Computed values

surface reaction AlBr* ⟶ Al* + Br* on the Al/Sc-terminated Al3Sc(111) slab
functional: r2SCAN+rVV10//rev-vdW-DF2
remark: this method puts whole depositions too far uphill
energy of reaction with all species adsorbed separately: -0.09 eV

a-InGaZnO4 with an OH site density of 6.9 sites/nm², reaction O-H* + Hf(NMe2)4 → O-Hf(NMe2)3* + HNMe2 (Hf(NMe2)4 = tetrakis(dimethylamido)hafnium) at a full inhibitor layer of (dimethylamino)trimethylsilane (bound by SiMe3(NMe2) + H* → SiC3H9* + C2H7N; 3.4 per nm²), supercell area of 1.16 nm²
functional: rev-vdW-DF2//r2SCAN+rVV10
remark: not checked against measurements; a surface atom is drawn up, over an unknown barrier; one patch of a glass that a learned potential made; the slab has a lower form
energy of the adsorbed products relative to the separated reactants: 1.08 eV
reaction energy between isolated reactants and isolated products: 0.89 eV

loss of one F atom from adsorbed CF3C(O)2CHC(CF3)O to the Cu(111) surface, leaving CF2C(O)CHC(CF3)(O)O* and F*
functional: optB88-vdW//rev-vdW-DF2
remark: not checked against measurements
energy of reaction with all species adsorbed separately: 0.64 eV

amorphous SiO2 with 4.1 OH per nm², reaction O-[C3H9Si]* + HfCp2Me2 → O-Hf(C5H5)2Me* + [C3H9Si]Me (HfCp2Me2 = bis(cyclopentadienyl)dimethylhafnium) at a full inhibitor layer of (dimethylamino)trimethylsilane (bound by SiMe3(NMe2) + H* → SiC3H9* + C2H7N; 2.8 per nm²), 1.45 nm² cell
functional: optB88-vdW//r2SCAN+rVV10
remark: not checked against measurements; one patch of a glass that a learned potential made; the slab has a lower form
energy of the adsorbed products relative to the separated reactants: -0.43 eV
reaction energy between isolated reactants and isolated products: -0.74 eV

loss of one H atom from adsorbed PH3 to the Ru(0001) surface, leaving PH2* and H*
functional: r2SCAN+rVV10//rev-vdW-DF2
remark: not checked against measurements
energy of reaction with all species adsorbed separately: -1.35 eV

loss of one Br atom from adsorbed BHBr to the W(110) surface, leaving BH* and Br*
functional: r2SCAN+rVV10//rev-vdW-DF2
remark: not checked against measurements
energy of reaction with all species adsorbed separately: -1.02 eV

H-covered Si(110) with one adatom bound to each topmost Si, etch step (*Si)SiF3 + HF(g) → *SiH + SiF4(g) (HF breaking the last Si-Si back bond; once the site has reacted with 2 HF), in-plane cell area of 1.25 nm²
functional: rev-vdW-DF2//r2SCAN+rVV10
remark: not checked against measurements; may include the relief of strain in an etched pit
ΔE_rxn with reactants and products at infinite separation: -2.44 eV
ΔE (separated reactants → adsorbed products): -2.65 eV
E_des of the gaseous product: 0.21 eV

IrO(CH2CHCH2)* → IrO* + CH2CHCH2* on Ir(111)
functional: r2SCAN+rVV10//rev-vdW-DF2
remark: this method puts whole depositions too far uphill
energy of reaction with all species adsorbed separately: -0.73 eV

the reaction AlH(CH3)2I* → AlH(CH3)2* + I* on Al-terminated Al3Ti(110)
functional: r2SCAN+rVV10//rev-vdW-DF2
remark: this method puts whole depositions too far uphill; a bond is so stretched that an adsorbate may be little more than its pieces
energy of reaction with all species adsorbed separately: -0.07 eV

adsorbate-free Si(001)-(2×1) with one Sn atom immediately below the reaction site, reaction PH3(g) → PH2* + H* (dissociative adsorption) at the two atoms of one dimer (bare Si and bare Si), surface supercell of 2.36 nm²
functional: r2SCAN+rVV10
remark: not checked against measurements
E(product) − E(separated reactants): -2.35 eV

reaction SiI* + H* → HI* + Si* on Ru/Si-terminated CsCl-type RuSi(110)
functional: optB88-vdW//rev-vdW-DF2
remark: not checked against measurements
energy of reaction with all species adsorbed separately: 1.19 eV

the reaction SiN(CH3)2* → N(CH3)2* + Si* on Mo(111)
functional: rev-vdW-DF2
remark: not checked against measurements
energy of reaction with all species adsorbed separately: -0.39 eV

surface decomposition of CH3Cl* to CH3* + Cl* on the Si termination of CoSi2(111)
functional: RPBE//rev-vdW-DF2
remark: not checked against measurements
energy of reaction with all species adsorbed separately: -1.12 eV

dissociation of adsorbed CH2CCHC(CH2)O into adsorbed CH2CCHCCH2 and O on Ni/Si-terminated NiSi(010) (b < a < c setting)
functional: rev-vdW-DF2
remark: not checked against measurements
energy of reaction with all species adsorbed separately: -0.92 eV

TiO2 with an amorphous structure, reaction Ti-O + NH3 → Ti-NH2 + H-O of one molecule with one Ti-O bond, lowest of all such bonds tested
functional: rev-vdW-DF2 on r2SCAN+rVV10 geometries
remark: the same calculation in r2SCAN+rVV10 missed its lab check on reaction energies; a learned potential made the glass; the search is unsure in glasses with a metal; the attacked bond doesn't fully break
energy change on reaction, starting from the free gas and the gas-free glass (negative when favoured): -0.15 eV

amorphous Si3N4 surface with 4.3 NH2 nm⁻² and 4.3 NH nm⁻², reaction C6H5S* + H* → PhSH at a full inhibitor layer of benzenethiol (bound by PhSH + NH2* → C6H5S* + NH3; 3.4 per nm²), supercell area of 1.16 nm²
functional: HSE06-D3(BJ)//r2SCAN+rVV10
remark: r2SCAN+rVV10 missed its lab check on layers' densities and losses; its edge-sharing tetrahedra may be unusually reactive; one patch of a glass that a learned potential made; the slab has a lower form
ΔEr (products adsorbed on the surface): 3.12 eV
reaction energy to the separated products: 4.09 eV
ΔE_des (gaseous product): 0.97 eV

carbon-doped oxide (SiCOH) with two CH3 for every three Si (amorphous Si27C18O45H54 model), reaction Si-CH3 + HCl → Si-Cl + CH4 of one molecule with one Si-CH3 bond, scission of a representative 1.84 Å bond, with 3 O and 1 C around the attacked silicon and 3 H and 1 Si around the leaving carbon, whose other bonds lie 111°, 111° and 111° from it
functional: r2SCAN on r2SCAN+rVV10 geometries
remark: the same calculation in r2SCAN+rVV10 missed its lab check on reaction energies; the glass is a bond-switching model
E(reacted glass) + E(gas-phase by-product) − E(pristine glass) − E(gas-phase reactant): -1.08 eV

β-Mo2N(001) surface reaction MoO2Br2(ad) + H(ad) → MoO2Br(ad) + HBr(ad) (Mo/N termination)
functional: r2SCAN+rVV10//rev-vdW-DF2
remark: this method puts whole depositions too far uphill
energy of reaction with all species adsorbed separately: 2.50 eV

dissociation of adsorbed CH2CCHC to adsorbed CH2CCC and H on Sc/Si-terminated ScSi(010) (unit cell with c < a < b)
functional: r2SCAN+rVV10//rev-vdW-DF2
remark: not checked against measurements
energy of reaction with all species adsorbed separately: 0.20 eV

H-terminated Ge(111), reaction H(g) + H* → H2(g) (abstraction by a radical) at a surface Ge atom, surface supercell of 1.25 nm²
functional: rev-vdW-DF2//r2SCAN+rVV10
remark: not checked against measurements
energy of the separated products relative to the separated reactants: -1.70 eV
ΔE_rxn from the separated reactants to the adsorbed products, prior to desorption: -1.73 eV
desorption energy of the volatile product: 0.03 eV

Si0.5Ge0.5(100)-(2×1), with one H on each dimer atom, etch step (*Ge)GeH3 + H(g) → *Ge• + GeH4(g) (H• breaking the last Ge-Ge back bond; once the site has reacted with 2 H2), 1.22 nm² cell
functional: HSE06-D3(BJ)//r2SCAN+rVV10
remark: not checked against measurements; one random arrangement of the alloy
ΔE (separated reactants → separated products): -1.18 eV

amorphous Si-O-C network in which 9% of the atoms are C and none are H (model stoichiometry Si42C10O64), reaction Si-C + NH3 → Si-NH2 + H-C of one molecule with one Si-C bond, at one 1.96 Å bond picked for a low product, with the attacked Si bonded to 3 O and 1 C, and the leaving C to 4 Si at angles of 105°, 106° and 127° to the bond
functional: rev-vdW-DF2 on r2SCAN+rVV10 geometries
remark: the same calculation in r2SCAN+rVV10 missed its lab check on reaction energies; the glass is a bond-switching model
energy change on reaction, starting from the free gas and the gas-free glass (negative when favoured): -1.63 eV

AlN(0001) slab in which three of every four top aluminum atoms carry NH2 and the fourth carries NH3, reaction Ru(dmbd)(CO)3 → Ru(dmbd)(CO)2* + CO (Ru(dmbd)(CO)3 = tricarbonyl(2,3-dimethylbutadiene)ruthenium), supercell area of 1.00 nm²
functional: HSE06-D3(BJ)//r2SCAN+rVV10
remark: not checked against measurements; the polar slab has an unscreened field
energy of the adsorbed products relative to the separated reactants: 0.60 eV
reaction energy between isolated reactants and isolated products: 0.82 eV
E(separated products) − E(separated reactants), with the surface annealed: 0.59 eV
ΔE_des (gaseous product): 0.22 eV

CH4* → CH3* + H* on Rh(111) precovered with 4.0 CH/nm², A = 1.01 nm²
functional: RPBE//rev-vdW-DF2
remark: not checked against measurements
energy of reaction with all species adsorbed separately: 0.43 eV

surface decomposition of NbH2* to NbH* + H* on the Si termination of NbSi2(10-12)
functional: r2SCAN+rVV10//rev-vdW-DF2
remark: this method puts whole depositions too far uphill; the surface itself rearranges
energy of reaction with all species adsorbed separately: 0.00 eV

SiH3SiH(ads) → SiH3(ads) + SiH(ads) on mixed-terminated (Co/Si) CoSi(100)
functional: rev-vdW-DF2
remark: not checked against measurements
energy of reaction with all species adsorbed separately: 0.22 eV

(001) facet of SnF4, ligand transfer F* + Al(CH3)3 → CH3* + AlF(CH3)2, which hands CH3 to a top Sn atom (originally bonded to 6 F), cell area 1.65 nm²
functional: HSE06-D3(BJ)//r2SCAN+rVV10
remark: not checked against measurements
ΔE (separated reactants → separated products): -2.07 eV
ΔE_rxn (separated reactants → adsorbed products, before desorption): -2.98 eV
energy to desorb the gaseous product: 0.91 eV

loss of one CH3CH(CH2)CH3 ligand from Al(CH3CH(CH2)CH3)3Cl* to form Al(CH3CH(CH2)CH3)2Cl* + CH3CH(CH2)CH3* on the aluminum/nickel-terminated NiAl(110) facet
functional: optB88-vdW//rev-vdW-DF2
remark: this method puts whole depositions too far uphill
energy of reaction with all species adsorbed separately: -0.40 eV

CH2C(CH2)NH_ads → CH2C(CH2)N_ads + H_ads on aluminum-terminated theta-phase CuAl2(001)
functional: optB88-vdW//rev-vdW-DF2
remark: not checked against measurements; the surface itself rearranges
energy of reaction with all species adsorbed separately: -0.17 eV

hydrogen loss from adsorbed HN(CH3)2 (HN(CH3)2* → N(CH3)2* + H*) on the Si/Ti-terminated C54-TiSi2(131) slab with bulk axes a < b < c
functional: RPBE//rev-vdW-DF2
remark: not checked against measurements
energy of reaction with all species adsorbed separately: 0.32 eV

reaction Co(acac)* + H* → Co* + Hacac* on Co(0001), Hacac: acetylacetone (enol), acac: acetylacetonate
functional: RPBE//rev-vdW-DF2
remark: this method puts whole depositions too far uphill
energy of reaction with all species adsorbed separately: 0.69 eV

reaction ZrCp2* → Zr(cyclo[CCHCHCHCH])(Cp)* + H* on Si-terminated ZrSi2(021) (axes c < a < b)
functional: r2SCAN+rVV10//rev-vdW-DF2
remark: this method puts whole depositions too far uphill
energy of reaction with all species adsorbed separately: -1.29 eV